formula & symmetry & system & theory & remark & principal ²⁹Si hyperfine value (smallest in size) [MHz] & principal ²⁹Si hyperfine value (middle in size) [MHz] & principal ²⁹Si hyperfine value (largest in size) [MHz] \\
\hline
diamond cubic silicon & Fd-3m & nearest-neighbor $\mathrm{O_{i}}$–$\mathrm{Pt_{Si}}$ pair, charge -1, spin 1/2, about Cs symmetry, nucleus: Si with 4 Si at 2.32 to 2.37 Å, 3.86 Å from the atom with the most spin, mean of 2 alike & HSE06 & sensitive to the k-mesh; the isotropic part lacks core polarization & -22.0 & -22.3 & -31.2 \\